Computed values

## (111)-oriented silicon with hydrogen surface termination outside the reaction site, band of the bend of SiH bonded to three Si (4 modes per cell) beside the reacting site before the step SiH2Cl2(g) → SiHCl2* + H* (at two neighbouring top atoms (bare Si and bare Si)), 1.2 nm² cell
r2SCAN+rVV10 results
harmonic vibrational frequency (intensity-weighted average): 628 1/cm
harmonic frequency with H replaced by D: 469 1/cm

## α-cristobalite SiO$_{2}$(101) with a single-silanol density of 4.9 nm⁻², band of the bend of OH bonded to Hf (one mode per cell) at the reacting site before the step O-Hf(C5H5)(NMe2)(OH)* + H2O → O-Hf(C5H5)(OH)2* + HNMe2 (earlier: HfCp(NMe2)3 binds at O-H and loses NMe2 as HNMe2, then H2O replaces the grafted group's NMe2 with OH, releasing HNMe2), 1.6 nm² cell
r2SCAN+rVV10 results
remark: such values missed their lab check in r2SCAN+rVV10; less sure, as it couples to atoms that were held
harmonic wavenumber: 741 1/cm
harmonic frequency with H replaced by D: 533 1/cm

## bare Ru(0001), band of the C-H stretch of CH3 bonded to N (the highest in wavenumber of 4 such; 2 modes per cell) at the reacting site after the step Ti(NMe2)4 → Ti(NMe2)3* + NMe2*, 1.0 nm² cell
DFT-PBEsol results
remark: such values missed their lab check in r2SCAN+rVV10; the product may have lower forms
harmonic vibrational frequency (intensity-weighted average): 3033 1/cm

## β-Si$_{3}$N$_{4}$(0001) with 6.0 NH$_{2}$/nm² and 6.0 NH/nm², band of the twist of CH2 bonded to two C (mixed with the twist of CH2 bonded to C and Si; one mode per cell) at the reacting site after the step N-H* + Si(nPr)(OMe)3 → N-Si(nPr)(OMe)2* + MeOH, 1.5 nm² cell
DFT-PBEsol results
remark: such values missed their lab check in r2SCAN+rVV10; the product may have lower forms
harmonic wavenumber: 1271 1/cm